Within optB86b-vdW, an ultrathin sheet of rhombohedral CdBr2 [R-3m] (1 ML) is found to have an ionization potential of 7.4 eV.
The (100) surface of Al2BAs3 [I-4m2] (7.5 Å film) was studied in DFT-PBEsol, where its ionization potential equals 4.8 eV.
an orthorhombic RbCa2Cl5(1 0 0) slab [Immm] (film thickness 10.5 Å) was studied in DFT-PBEsol, where its ionization potential equals 6.3 eV.
a trigonal RbKCd2As2(11-20) slab [P-3m1] (film thickness 6.8 Å) was studied in DFT-r2SCAN, where its ionization potential equals 3.9 eV.
Within r²SCAN+SOC, a monoclinic RuSnSe(1 0 0) slab [P2_1/c] (film thickness 11.8 Å) is found to have an ionization potential of 4.0 eV.
An ultrathin sheet of monoclinic InGa5Te4S2 [Cm] (2-layer-thick film) was studied in rVV10 (remark: doubtful), where its ionization potential equals 5.4 eV.
a monoclinic Al3B2P4As(0 1 0) slab [Cm] (film thickness 7.1 Å) was studied in PBEsol+D3(BJ), where its ionization potential equals 5.4 eV.
a trigonal ZnBi2O6(11-20) slab [P-31m] (film thickness 10.9 Å) was studied in DFT-r2SCAN, where its ionization potential equals 8.0 eV.